Computed values

formula & case & theory & remark & result \\
\hline
gas-phase ion-pair formation e⁻ + FeCpMe(CO) → FeMe(CO)⁺ + Cp⁻ + e⁻ & - & ωB97M-V//ωB97X-D3(BJ) & not checked against measurements & thermochemical threshold energy at 0 K 8.45 eV \\
gaseous SiH2(OtBu) & name: (tert-butoxo)dihydridosilicon & ωB97X-D3(BJ) & - & Si-H distance (center to ligand) 1.490 Å; Si-O distance 1.643 Å; H-Si-H angle 110 degrees; smallest H-Si-O angle 106 degrees; largest H-Si-O angle 112 degrees \\
gas-phase dissociation YCl2(OMe)⁻ → YCl(OMe) + Cl⁻ & - & ωB97M-V//ωB97X-D3(BJ) & not checked against measurements & dissociation energy at 0 K 2.77 eV \\
gaseous Rh(SiH3)(chd) & chd: 1,3-cyclohexadiene & ωB97X-D3(BJ) & - & dipole moment 4.32 D \\
low-cristobalite SiO$_{2}$ (101) facet terminated by single silanols at 4.9/nm² & Si atom (in C4H12N2Si; bonded to 2 N, and to O of the surface) of the adsorbed product of the step O-SiH(NMe2)2* + H → O-Si(NMe2)2* + H2 (earlier: SiH(NMe2)3 binds at O-H and loses NMe2 as HNMe2), coverage 0.61 per nm² & r2SCAN ΔSCF on r2SCAN+rVV10 geometries & not checked against measurements; the product may have lower forms & core-level Si 2p3/2 binding-energy shift (relative to Si bonded to H and 3 N in gaseous SiH(NMe2)3) 0.77 eV; initial-state part of the Si 2p3/2 shift (relative to Si bonded to H and 3 N in gaseous SiH(NMe2)3) 1.60 eV; final-state (screening) part of the Si 2p3/2 shift (relative to Si bonded to H and 3 N in gaseous SiH(NMe2)3) -0.83 eV \\
Co_Mo defect in a free-standing 2H-MoS$_{2}$ monolayer & - & rev-vdW-DF2 & such values missed their lab check & transition level above valence band (0/-1) 1.48 eV; transition level below conduction band (0/-1) 0.25 eV; transition level relative to the vacuum level (0/-1) -4.68 eV; transition level above valence band (-1/-2) 2.18 eV; transition level below conduction band (-1/-2) -0.45 eV; transition level relative to the vacuum level (-1/-2) -3.98 eV \\
free-standing (001) slab of monoclinic (P21/c) HfO$_{2}$ with 2 cation layers & with 2 H2O taken up on each face per 26 Å² cell & one-shot HSE06 on r2SCAN+rVV10 orbitals and geometries & not checked against measurements; sensitive to the arrangement of H & change in ionisation energy from the bare film (from the bulk band edge, mean of both faces) -1.13 eV \\
amorphous InGaZnO$_{4}$ (a-InGaZnO$_{4}$) & O atom (bonded to 2 In, 1 Ga and 1 Zn; 3.29 Å from the defect) at an O vacancy holding two H (charge 0; as two H on metals; the missing O was bonded to 2 In, 1 Ga and 1 Zn; nearest metals Ga at 2.1 Å, In at 2.2 Å, Zn at 2.3 Å, In at 2.5 Å and Zn at 3.2 Å) & LAK on r2SCAN geometries & such values missed their lab check; a learned potential made the glass & quadrupole coupling C_Q of ¹⁷O 3.84 MHz \\